Simulation summary

[PBEsol ΔSCF on r²SCAN+rVV10 geometries] clean α-Al₂O₃(0001) slab, surface Al atom (bonded to 5 O; 1.5 Å below the adsorbate-free surface's top heavy atom) beside intact adsorbed BCl3, coverage 0.73 per nm² (remark: its lab check passed, but had no case like this; its calibration, in a metal, may not carry over; at best metastable, as a reacted form is lower; a bond of the surface opens): core-level Al 2p3/2 binding energy (from the vacuum level of the adsorbate-free surface, calibrated to one measured line) = 78.79 eV